{"compound": "beta-silicon nitride", "system": "(Ge_{Si}–Ge_{Si}) defect complex, total magnetic moment 1 μB for q = -1 and 0 μB for q = -2, metastable configuration at q = -1", "method": "HISS", "remark": "it has rearranged away from the named sites; one charge is never the lowest (negative U); from an extrapolated curve; such barriers missed their lab check, and real ones can be far lower", "classical capture barrier from the configuration-coordinate curves (hole capture at charge -2) [eV]": 1.82}
{"compound": "anatase TiO2", "space_group": "I41/amd", "system": "N on O's site, net spin 1 μB at charge +2 and 0 μB at charge +1, in a metastable form at charge +2", "method": "HISS", "remark": "one charge is never the lowest (negative U); such barriers missed their lab check, and real ones can be far lower", "classical capture barrier from the configuration-coordinate curves (electron capture at charge +2) [eV]": 0.00, "Marcus capture barrier (electron capture at charge +2) [eV]": 0.00}
{"compound": "wurtzite AlN", "space_group": "P63mc", "system": "P on N's site, net spin 1 μB at charge +3 and 0 μB at charge +2", "method": "DFT-r2SCAN", "remark": "the same atoms are lower as another defect; one charge would lose its carrier to a band; such barriers missed their lab check, and real ones can be far lower", "classical capture barrier from the configuration-coordinate curves (hole capture at charge +2) [eV]": 0.28, "Marcus capture barrier (hole capture at charge +2) [eV]": 0.27}
{"compound": "ordered Hf0.5Zr0.5O2", "space_group": "Pc", "system": "N_{O}, O site, 2 Hf + 1 Zr neighbours at a mean 2.11 Å, net moment 1 μB at charge +2 and 0 μB at charge +1, metastable form at charge +2", "method": "DFT-HSE06", "remark": "the host also self-traps holes; from an extrapolated curve; such barriers missed their lab check, and real ones can be far lower", "classical capture barrier from the configuration-coordinate curves (hole capture at charge +1) [eV]": 0.02}
{"compound": "beta-Ga2O3", "space_group": "C2/m", "system": "Ca on Ga's site next to a vacancy of O, on the Ga site with 4 O neighbours at a mean 1.84 Å and the O site with 3 Ga neighbours at a mean 1.91 Å, net spin 2 μB at charge +3 and 1 μB at charge +2", "method": "HISS", "remark": "from an extrapolated curve; such barriers missed their lab check, and real ones can be far lower", "classical capture barrier from the configuration-coordinate curves (electron capture at charge +3) [eV]": 1.36}
{"compound": "monoclinic ZrO2", "space_group": "P21/c", "system": "Tc on Zr's site, net spin 1 μB at charge -2 and 2 μB at charge -3", "method": "DFT-r2SCAN", "remark": "the spin is unsure; a lower electronic state was found; one charge is never the lowest (negative U); one vibration describes it poorly; one charge would lose its carrier to a band; such barriers missed their lab check, and real ones can be far lower", "classical capture barrier from the configuration-coordinate curves (electron capture at charge -2) [eV]": 0.85}
{"compound": "α-Al2O3", "space_group": "R-3c", "system": "Nb on Al's site, net spin 2 μB at charge 0 and 3 μB at charge -1", "method": "DD-r2SCAN", "remark": "such barriers missed their lab check, and real ones can be far lower", "classical capture barrier from the configuration-coordinate curves (electron capture at charge 0) [eV]": 0.79, "Marcus capture barrier (electron capture at charge 0) [eV]": 0.73}
{"compound": "cubic yttria", "space_group": "Ia-3", "system": "F_{O}, total magnetic moment 1 μB for q = 0 and 0 μB for q = -1, metastable configuration at q = 0", "method": "HISS", "remark": "it has rearranged away from the named sites; such barriers missed their lab check, and real ones can be far lower", "classical capture barrier from the configuration-coordinate curves (electron capture at charge 0) [eV]": 0.02, "Marcus capture barrier (electron capture at charge 0) [eV]": 0.01}
{"compound": "c-indium(III) oxide", "system": "N_{O}, net spin moment: 0 μB for charge +1, 1 μB for charge 0", "method": "DFT-HSE06", "remark": "one charge is never the lowest (negative U); a lower electronic state was found; one vibration describes it poorly; such barriers missed their lab check, and real ones can be far lower", "classical capture barrier from the configuration-coordinate curves (electron capture at charge +1) [eV]": 0.64}
{"compound": "wurtzite GaN", "space_group": "P63mc", "system": "B on Ga's site next to Li on Ga's site, net spin 1 μB at charge +1 and 0 μB at charge 0, in a metastable form at charge 0", "method": "DD-r2SCAN", "remark": "the same atoms are lower as another defect; such barriers missed their lab check, and real ones can be far lower", "classical capture barrier from the configuration-coordinate curves (electron capture at charge +1) [eV]": 0.20, "Marcus capture barrier (electron capture at charge +1) [eV]": 0.09, "Marcus capture barrier (hole capture at charge 0) [eV]": 0.07}
{"compound": "wurtzite ZnO", "space_group": "P63mc", "system": "P on O's site, net spin 1 μB at charge +4 and 0 μB at charge +3", "method": "DFT-HSE06", "remark": "it has rearranged away from the named sites; one charge is never the lowest (negative U); the same atoms are lower as another defect; an unsure charge correction; one vibration describes it poorly; from an extrapolated curve; such barriers missed their lab check, and real ones can be far lower", "classical capture barrier from the configuration-coordinate curves (electron capture at charge +4) [eV]": 0.26}
{"compound": "gallium antimonide", "system": "O_{Sb}, total magnetic moment 1 μB for q = 0 and 0 μB for q = -1, metastable configuration at q = -1", "method": "DD-r2SCAN", "remark": "one charge is never the lowest (negative U); such barriers missed their lab check, and real ones can be far lower", "classical capture barrier from the configuration-coordinate curves (electron capture at charge 0) [eV]": 0.00, "Marcus capture barrier (electron capture at charge 0) [eV]": 0.00, "Marcus capture barrier (hole capture at charge -1) [eV]": 0.06}
{"compound": "diamond cubic Si", "space_group": "Fd-3m", "system": "As on Si's site next to Pt on Si's site, net spin 0 μB at charge +1 and 1 μB at charge 0", "method": "DD-r2SCAN", "remark": "the carrier changes its orbital on the way; from an extrapolated curve; such barriers missed their lab check, and real ones can be far lower", "classical capture barrier from the configuration-coordinate curves (hole capture at charge 0) [eV]": 0.44}
{"compound": "gallium arsenide", "system": "Ag_{Ga}, net spin moment: 1 μB for charge -1, 0 μB for charge -2", "method": "DFT-HSE06", "remark": "such barriers missed their lab check, and real ones can be far lower", "classical capture barrier from the configuration-coordinate curves (electron capture at charge -1) [eV]": 0.84, "Marcus capture barrier (electron capture at charge -1) [eV]": 1.02, "Marcus capture barrier (hole capture at charge -2) [eV]": 0.51}
{"compound": "monoclinic HfO2", "space_group": "P21/c", "system": "W on Hf's site next to interstitial H, net spin 2 μB at charge -1 and 1 μB at charge -2, in a metastable form at charge -1", "method": "DFT-HSE06", "remark": "such barriers missed their lab check, and real ones can be far lower", "classical capture barrier from the configuration-coordinate curves (electron capture at charge -1) [eV]": 0.07, "Marcus capture barrier (electron capture at charge -1) [eV]": 0.07}
{"compound": "beta-silicon carbide", "system": "Mg_{Si}, net spin moment: 1 μB for charge -1, 0 μB for charge -2", "method": "HISS", "remark": "from an extrapolated curve; such barriers missed their lab check, and real ones can be far lower", "classical capture barrier from the configuration-coordinate curves (hole capture at charge -2) [eV]": 0.75}